Computed values

Within r2SCAN, V2TiReS8 [Pmm2] (Pmm2 order with 0% unlike pairs) is found to have a theoretical band gap Eg of 0.00 eV.
Ga2Al4Sb3As3 [P3m1] was studied in PBEsol, where its C33 equals 128.6 GPa, its C44 equals 26.49 GPa, its isotropic Poisson ratio (VRH) equals 0.269, its empirical-model Hv equals 5.003 GPa, its vL (polycrystal) equals 4.835 km s⁻¹ and its S-wave velocity of the polycrystalline material equals 2.717 km s⁻¹.
Within r2SCAN+rVV10, CaPtGa6 [P4/mmm] (remark: doubtful: it includes the strain energy of another functional's geometry) is found to have a formation enthalpy of -0.52 eV per atom.
thortveitite-type magnesium diarsenate (-1% uniaxial strain along [010]) was studied in PBEsol, where its theoretical minimum direct band gap equals 3.205 eV.
MnPd [P4/mmm] (+1.5% uniaxial strain along [001], other dimensions held) was studied in PBEsol, where its density of states within about 0.4 eV of the Fermi energy equals 0.529 states/eV per atom, its maximum spin magnetic moment on a single atom equals 3.693 μB, its energy difference ΔE with respect to the unstrained lattice equals 2.277 meV per atom and its uniaxial tensile stress (negative in compression) equals 3.362 GPa. In experiments on unstrained MnPd (CuAuI type, P4/mmm), the ordered moment is 4.4 μB (for Mn, 298 K, neutron diffraction).
monoclinic Ge4 Ni1 Pt7 [C2/m] was studied in PBEsol, where its average first-shell bond length around the Pt site equals 2.876 Å.
tetragonal C1 Fe2 La1 Zn2 [P4/mmm] (on the lattice of LaRu2Zn2C) was studied in HSE12, where its magnetic moment per atom equals 0.99 μB per atom.
monoclinic Be2 Bi1 P3 Sn2 [C2] was studied in PBEsol, where its cell volume per atom equals 21.8 Å³/atom.
Within TPSS, rhombohedral Mg2 Pt3 Sc2 [R3̄m] (-3% biaxial strain in the (0001) plane) is found to have a density of states within about 0.2 eV of the Fermi energy of 0.507 states/eV per atom.
Mg2In2O5 [P63/mmc] was studied in r2SCAN, where its formation enthalpy equals -2.26 eV per atom.
hexagonal Co1 In2 Sn1 [P6₃/mmc] was studied in r2SCAN, where its magnetic moment per atom equals 0.31 μB per atom.
Within SevenNet-0 (machine-learned potential), a free-standing 2D crystal of vanadium(IV) sulfide (remark: without LO-TO splitting) is found to have an ω_max(Γ) of 347 1/cm.
orthorhombic Ag2 As1 Bi1 Se4 [Imma] (at 2 GPa) was studied in PBEsol, where its cell volume per atom equals 21.7 Å³/atom.
BaSiO3 [P212121] (at 1.5 GPa) was studied in r2SCAN, where its maximum distance from Ba to its first-shell neighbors equals 3.039 Å and its ΔV/V0 equals -2.383 %.
CaCoRuGe2 [I-4m2] was studied in vdW-DF, where its density of states within about 0.2 eV of the Fermi energy equals 0.558 states/eV per atom.
Within MACE-MPA-0 (machine-learned potential), Al3BiTe2 [I4/mmm] is found to have a cell volume per atom of 25.6 Å³/atom.
Within r2SCAN, orthorhombic Ba2 P2 Zn1 [Cmc2₁] is found to have a direction-averaged hole mass mh (harmonic mean) of 0.356 mₑ.
tetragonal Ba1 Ca1 P1 [P4/nmm] was studied in PET-MAD-S 1.6 (machine-learned potential), where its C44 equals 20.03 GPa, its isotropic Poisson ratio (VRH) equals 0.256, its vL (polycrystal) equals 4.230 km s⁻¹, its S-wave velocity of the polycrystalline material equals 2.422 km s⁻¹ and its Debye temperature from elastic constants equals 258.6 K.
BaMn4O7 [P63/m] was studied in SevenNet-0 (machine-learned potential) (remark: not the ground state; without LO-TO splitting), where its ω_max(Γ) equals 556 1/cm.
Zn2GeO4 [I-42d] was studied in PBEsol, where its C33 equals 142.6 GPa, its C44 equals 57.29 GPa, its isotropic Poisson ratio (VRH) equals 0.348, its vL (polycrystal) equals 5.505 km s⁻¹, its S-wave velocity of the polycrystalline material equals 2.654 km s⁻¹ and its Debye temperature from elastic constants equals 387.8 K.
triclinic Ba2 Na2 O2 S4 U1 [P1̄] was studied in PBEsol, where its static k value equals 13.9.
Within MGGAC, Co2CuIn [P4/mmm] (remark: doubtful) is found to have an avg. Fermi velocity vF of 4.872 10⁵ m/s.
Within MACE-MPA-0 (machine-learned potential), cubic Co4 Fe1 Pt1 [F4̄3m] is found to have a cell volume per atom of 12.2 Å³/atom.
monoclinic Cu2 Ge1 O3 [Cm] was studied in HSE12 (remark: doubtful), where its theoretical band gap Eg equals 0.59 eV.
CaCoAuSi2 [I-4m2] was studied in r2SCAN, where its density of states within about 0.2 eV of the Fermi energy equals 0.362 states/eV per atom, its near-EF spin polarization equals 2.36 %, its modulus of rigidity (Hill average) equals 64.74 GPa, its Hill-averaged Young's modulus equals 162.1 GPa, its C11 equals 191.1 GPa and its C12 equals 45.97 GPa.
orthorhombic Hf3 Nb3 Pt2 [Pmm2] (-4.5% uniaxial strain along [010]) was studied in r2SCAN, where its maximum distance from Nb to its first-shell neighbors equals 3.244 Å and its mean ε_trans equals 0.971 %.
rhombohedral Al1 Ga1 In3 N5 [R3m] (-2.25% uniaxial strain along [11-20]) was studied in HSE06, where its mean ε_trans equals 0.621 %.
Within r2SCAN, ScIn2Al2N5 [R3m] is found to have an electron effective mass m* of 0.24 mₑ.
orthorhombic Al1 Bi2 Ga1 [Pmm2] (-1.5% biaxial strain in the (001) plane) was studied in BEEF-vdW, where its average in-plane normal stress (+ tensile, − compressive) equals -0.822 GPa.
Within v2-sregTM, tetragonal C1 Cr1 N2 Nb2 [I4/mmm] is found to have a magnetic moment per atom of 0.27 μB per atom.
monoclinic Ir1 Pd1 Pt2 Si4 [Pm] was studied in WC, where its theoretical band gap Eg equals 0.00 eV.
Within r2SCAN, CuBSSe [Cc] (at 8 GPa) is found to have a cell volume per atom of 14.5 Å³/atom.